Calculated properties

formula, space group, case, theory, remark, result
RuB2-type OsB2, -, "r2SCAN structure, axes a < c < b", r²SCAN+SOC, -, "product of bulk resistivity and electron mean free path for current along a, with constant mean free path 19.2 ×10⁻¹⁶ Ω m²; (ρ₀λ)_b, constant mean free path 13.6 ×10⁻¹⁶ Ω m²; ρλ along the c axis at constant λ 16.8 ×10⁻¹⁶ Ω m²; product of bulk resistivity and electron mean free path ρ0λ (constant λ, conductivity averaged over directions) 16.2 ×10⁻¹⁶ Ω m²"
clean Ir(111), -, "C atom (in CH3Cl2Si; bonded to 3 H and Si) of reacted SiMeCl3 (split into CH3Cl2Si (on Ir) and Cl (on Ir)), coverage 0.98 per nm²", RPBE ΔSCF on r²SCAN+rVV10 geometries, "its lab check passed, but had no case like this; other products may be lower", BE(C 1s) relative to the Fermi edge with single-line experimental calibration 283.64 eV
cubic Al3Sc, Pm-3m, "bound C–vacancy pair, with the vacancy on the Al site,, C next to 3 Al and 2 Sc, including the vacancy's formation, C taken from diamond, removed Al referred to the pure element", r²SCAN+rVV10 on rescaled r²SCAN geometries, not checked against measurements, energy of solution ΔE_sol (ZPE not included) 2.45 eV
BH2F(ads) → BHF(ads) + H(ads) on the Rh(111) surface, -, -, RPBE//rev-vdW-DF2, "the path may rise further; only an estimate, as no saddle converged; further bonds break past the saddle; the top lies below the separated reactants or products", "forward barrier Ea,fwd, referenced to the adsorbed reactant -0.02 eV; transition-state energy referenced to the vapor-phase reactant 0.01 eV"
Σ49 (853)[-111] symmetric tilt grain boundary in bcc Mo, -, -, RPBE, the same calculation in r2SCAN missed its lab check, GB energy 1.756 J m⁻²
amorphous 1:3:2 indium-gallium-zinc oxide, -, "In atom (with a share of the trapped electrons; neighbours O at 2.28, 2.31, 2.48 and 2.55 Å; nearest metal Zn at 3.18 Å; 3.47 Å from the defect) at interstitial H (charge -1; as a hydroxyl; nearest metals Zn at 2.2 Å, Ga at 2.5 Å, Ga at 2.7 Å, In at 2.8 Å and Ga at 3.0 Å)", LAK ΔSCF on r²SCAN geometries, "not checked against measurements; a learned potential made the glass; it may ionize in a larger cell; metals trap two of the electrons, and in HSE06 such forms are almost never as stable as charge +1; includes a lasting rearrangement of the glass; without the cell's charged background, about 0.2 eV higher per unit of positive charge", indium 3d core-level binding energy minus its mean value in the film without defects -0.81 eV
O vacancy with added S near the amorphous Al2O3/amorphous InGaZn4O7 interface, -, 0.1 Å into the amorphous Al2O3 from interface 1, HISS, one site in one model; includes a wider rearrangement of the stack; not checked against measurements, "energy released on binding a free S atom, with the defect in charge state 0 both before and after 5.07 eV; binding energy of S relative to a free S atom (positive if bound), Fermi level at the CBM of amorphous InGaZn4O7 5.07 eV"
Si-terminated HfSi(210) slab with CH2NH adsorbed (bulk axes b < c < a), -, -, optB88-vdW//rev-vdW-DF2, the same calculation in rev-vdW-DF2 missed its lab check, "adsorption energy, with more negative values meaning stronger binding -1.86 eV; reaction energy to form it from the gases CH4, NH3 and H2 0.48 eV"
W-site Cu in amorphous W2C, -, mean over sites, r2SCAN, a learned potential made the glass, Bader charge on the Cu atom 0.12 e; V_Bader(Cu) 11.3 Å^3; Cu magnetic moment 0.0 μ_B; distance between Cu and the closest atom 2.10 Å
"a-InGaZnO4 (low density, 4.75 g/cc)", -, "In atom (bonded to 5 O; 3.64 Å from the defect) at an O vacancy holding one H (charge +1; as H on metal; the missing O was bonded to 3 In; nearest metals In at 1.9 Å, In at 2.1 Å, In at 2.1 Å, Zn at 3.2 Å and Zn at 3.4 Å)", r2SCAN, "such values missed their lab check, which had only other elements; a learned potential made the glass", ¹¹⁵In quadrupolar coupling constant C_Q 387 MHz; asymmetry parameter η of the electric field gradient tensor 0.49
step in which adsorbed CCH2CH2CCCH2CHC and adsorbed O react to give adsorbed CCH2CH2CCCHCHC and adsorbed OH on Ru(0001), -, -, RPBE//rev-vdW-DF2, not checked against measurements, "reaction energy E_rxn, non-interacting separate adsorbates 0.65 eV"
"atomically rough CsCl-structured RuAl(110) (self-adatom coverage 0.5 ML, random lattice sites)", -, "mean of 2 samples, 101 Å² surface cell", r2SCAN, not checked against measurements; a lower electronic state was found but not used, k∥-conserving fraction of electron reflection 0.36; interband reflection probability of electrons 0.45
gas-phase dissociative ionization e⁻ + Co(allyl)(CO)3 → Co(CO)3 + allyl⁺ + 2 e⁻, -, -, r²SCAN-D4//ωB97X-D3(BJ), not checked against measurements; the double hybrid and the other functionals disagree, minimum energy thermochemically required for the reaction at 0 K 10.70 eV
"fluorinated α-Al2O3(0001), with 10.2 F per nm²", -, "ligand transfer F* + SiCl2(CH3)2 → Cl* + SiFCl(CH3)2, which hands Cl to a top Al atom (originally bonded to 2 O and 2 F), 1.37 nm² cell", transition-state theory on HSE06-D3(BJ)//r²SCAN+rVV10, r2SCAN+rVV10 missed its lab check on barriers; the starting site has a lower form, "log10(rate/s⁻¹) per free site, from the gas at 1 Torr and 150 °C 1.8; log10(rate/s⁻¹) per free site, from the gas at 1 Torr and 250 °C 1.6; log10(rate/s⁻¹) per free site, from the gas at 1 Torr and 350 °C 1.4; log10 of the surface reaction rate constant in s⁻¹ at 150 °C, from the adsorbed state 6.1; log10 of the surface reaction rate constant in s⁻¹ at 250 °C, from the adsorbed state 7.3; log10 of the surface reaction rate constant in s⁻¹ at 350 °C, from the adsorbed state 8.1"
PSG with a 1:8 P:Si atomic ratio (modeled as Si32P4O74), -, "reaction P-O + H2O → P-OH + H-O of one molecule with one P-O bond, at one 1.59 Å bond picked as typical, with the attacked P bonded to 4 O, and the leaving O to 2 P at an angle of 133° to the bond", r²SCAN on r²SCAN+rVV10 geometries, not checked against measurements; the glass is a bond-switching model, insertion energy of the intact molecule from the gas phase to a site beside the bond in the empty glass -0.38 eV
"lutetium-doped GaN, hexagonal BN-like polymorph with planarity enforced, 16.7% cation-site doping", -, "clamped to the wurtzite phase's (0001) plane at -3% biaxial strain, one quasi-random Ga40Lu8N48 cell", PBEsol, not checked against measurements, a-axis lattice parameter 3.171 Å; c 5.836 Å
gas-phase reaction TaF5 + H2S → TaF4(SH) + HF, -, -, CCSD(T)//PBE0-D3(BJ), not checked against measurements; the saddle lies below the separated products; the barrier from the reactants' complex may be much higher, "ΔH‡ (298 K), one step, relative to separated reactants 40.4 kJ mol⁻¹"
"aqueous conversion of [Ce(C3H2O4)(OH)(H2O)6] (dodecahedral, doublet, ligand bound by 1 carboxyl O) to [Ce(C3H2O4)(OH)(H2O)3] (octahedral, doublet, ligand bound by 2 carboxyl O)", -, "balanced by liquid water; ligand, in any protonation state: malonate", PBE0-D3(BJ)/SMD//B3LYP-D4 with no outer waters, not checked against measurements, standard ΔG at 25 °C -19.1 kJ mol⁻¹
gas-phase reaction SbH3 + NH3 → SbH2(NH2) + H2, -, -, transition-state theory on PBE0-D3(BJ), not checked against measurements; the barrier from the reactants' complex may be much higher, common logarithm of the pseudo-unimolecular rate constant in s⁻¹ at 200 °C with the co-reactant at 100 Pa -15.6; common logarithm of the pseudo-unimolecular rate constant in s⁻¹ at 300 °C with the co-reactant at 100 Pa -12.3; common logarithm of the pseudo-unimolecular rate constant in s⁻¹ at 400 °C with the co-reactant at 100 Pa -9.9
krypton–ruthenium neutral-atom pair in isolation, -, "lowest electronic state found, classical scattering by the repulsive part of the potential, Kr striking Ru at rest, by laboratory energy", scalar-relativistic r²SCAN, not checked against measurements, stopping cross section due to elastic nuclear collisions at 183 eV 424 eV Å²; stopping cross section due to elastic nuclear collisions at 549 eV 817 eV Å²; stopping cross section due to elastic nuclear collisions at 1829 eV 1490 eV Å²; stopping cross section due to elastic nuclear collisions at 5487 eV 2330 eV Å²
"bare α-quartz SiO2(0001), closed by siloxane bridges", -, "etch step (*O)4Si + H2O(g) → (*O)3Si(OH) + *OH (H2O breaking the Si-O back bond), 1.44 nm² cell", r²SCAN+rVV10, -, change in outward dipole moment per cell from the initial surface to the adsorbed products -0.03 e Å
hexagonal La2O3, P-3m1, "H(i)-H(i) associate, charge -1, spin 1/2, about C2 symmetry, nucleus: O with 4 La at 2.30 to 2.43 Å and 2 H at 2.46 to 2.55 Å, 2.46 Å from the atom with the most spin, mean of 2 alike", PBEsol on HSE06 geometries, this charge is never the stable one, isotropic ¹⁷O HFCC -8.60 MHz; b(¹⁷O) in A∥ = a + 2b -9.39 MHz; electric quadrupole interaction constant eQV_zz/h of O-17 1.32 MHz; site spin magnetisation (Voronoi-cell integration) 0.058 electrons
diamond cubic Si, Fd-3m, "interstitial F next to interstitial O, charge +1, C1 but nearly Cs symmetry", HSE06 at r²SCAN's lattice, -, "average O–Si bond length (2 bonds of the defect O, 64-site supercell, single k-point) 1.635 Å; shortest F–Si bond length at the defect (64-site supercell, single k-point) 1.717 Å"
CH on Ti5Si3(0001) with mixed Si/Ti termination, -, 1.44 nm² cell, optB88-vdW//rev-vdW-DF2, not checked against measurements; the program warned about an electronic state, "average formation energy per adsorbate at a coverage of 0.7 nm⁻², relative to gas-phase CH4 and H2 0.31 eV"
gas-phase dissociative electron attachment e⁻ + MoCl3(OEt) → MoCl3 + OEt⁻, -, -, B2GP-PLYP-D3(BJ)//ωB97X-D3(BJ), not checked against measurements, minimum energy thermochemically required for the reaction at 0 K 1.88 eV
SiO2/Si0.5Ge0.5(001) interface with the Si0.5Ge0.5 strained to Si, -, "Si dangling bond (backed by two Si and one Ge, a model of the Pb1 centre) near the interface, 1.0 Å into the Si0.5Ge0.5 from interface 1, total charge 0, reaction: Si• + H2 → Si-H + H", r²SCAN+rVV10, one path at one site in one model; the same calculation in HSE06 missed its lab check, "initial-state energy, EIS, with the lone neutral dangling bond and H2 in the gas phase as the energy zero 0.02 eV; apparent reaction barrier measured from the isolated neutral dangling bond and gaseous H2 1.24 eV; final-state energy, EFS, with the bare neutral dangling bond and H2 in the gas phase as the energy zero 1.16 eV; ΔE of reaction, isolated reactants to isolated products 1.32 eV"
m-HfO2, -, "Mg(Hf)-N(O) associate, charge +2, spin 1/2, on the O site with 3 Hf at a mean 2.08 Å, about C1 symmetry, nucleus: O with 1 N at 1.31 Å and 2 Hf at 2.15 to 2.44 Å, 1.31 Å from the atom with the most spin", DD-PBE0 on HSE06 geometries, -, isotropic ¹⁷O HFCC -20.1 MHz; b(¹⁷O) in A∥ = a + 2b -36.6 MHz; electric quadrupole interaction constant eQV_zz/h of O-17 -11.5 MHz; site spin magnetisation (Voronoi-cell integration) 0.205 electrons
the gas-phase reaction AsH2(tBu) → AsH + isobutane, -, -, r²SCAN-D4//PBE0-D3(BJ), not checked against measurements, enthalpy of reaction at 298 K 125.3 kJ mol⁻¹
electron-impact ion-pair formation from gas-phase WSF giving WF⁺ and S⁻, -, -, r²SCAN-D4//ωB97X-D3(BJ), not checked against measurements, minimum energy thermochemically required for the reaction at 0 K 11.75 eV
perovskite SrHfO3 with 2 Nb substituting for Hf and 1 Sr vacancy per 8 formula units, -, "lowest arrangement found, stress-free, space group P1", r²SCAN+rVV10, not checked against measurements, fraction of O character at the top of the valence band 0.96; normalised weight w_Nb at the conduction band edge 0.59; normalised weight w_Hf at the conduction band edge 0.25; normalised weight w_O at the conduction band edge 0.11; normalised weight w_Sr at the conduction band edge 0.05
amorphous 2:1:1 indium-gallium-zinc oxide, -, "O atom (bonded to 2 In and 1 Ga; 3.49 Å from the defect) at interstitial H (charge -1; as H on metal; nearest metals In at 1.7 Å, Zn at 2.3 Å, Ga at 3.0 Å, In at 3.4 Å and In at 3.4 Å)", LAK on r²SCAN geometries, such values missed their lab check; a learned potential made the glass; usually not the lowest form at this charge, ¹⁷O NMR quadrupolar coupling parameter C_Q 4.58 MHz
H:Si(110) surface, -, "neutral Al atom on Si's site, 1.25 nm² cell", HSE06-D3(BJ)//r²SCAN+rVV10, "its electronic state is in doubt; its k-points omit Γ, so the gap may be too wide", "calculated gap of the thin slab with its surface states (with Al in the top atomic layer) 0.19 eV; highest occupied level of the slab (with Al in the top atomic layer, relative to vacuum) -5.56 eV; lowest unoccupied level of the slab (with Al in the top atomic layer, relative to vacuum) -5.37 eV; calculated gap of the thin slab with its surface states (with Al in the second atomic layer) 0.14 eV; highest occupied level of the slab (with Al in the second atomic layer, relative to vacuum) -5.39 eV; lowest unoccupied level of the slab (with Al in the second atomic layer, relative to vacuum) -5.25 eV"